Computed values

We ran r2SCAN meta-GGA on SrBiO3 (strontium bismuth oxide) [P21/c] and found that its ε∞ (r2SCAN) is 6.99. When Sn(SO4)2 [C2/c] is calculated with r2SCAN meta-GGA, the ε∞ (r2SCAN) is 2.58. We ran r2SCAN meta-GGA on Li3MoO4 (lithium molybdenum oxide) [I-42m] and found that its ε∞ (r2SCAN) is 4.75. When BaSr2Ti2O7 (barium strontium titanium oxide) [I4/mmm] is calculated with r2SCAN meta-GGA, the ε∞ (r2SCAN) is 5.01. When RbC3O3 [C2/m] is calculated with r2SCAN meta-GGA, the ε∞ (r2SCAN) is 3.73. When Cs2SiH6 [Fm-3m] is calculated with r2SCAN meta-GGA, the ε∞ (r2SCAN) is 2.94. We ran r2SCAN meta-GGA on hexagonal tungsten bronze-type AlF3 and found that its ε∞ (r2SCAN) is 1.80. When Al3AsSe3 [Cm] is calculated with r2SCAN meta-GGA, the ε∞ (r2SCAN) is 6.00.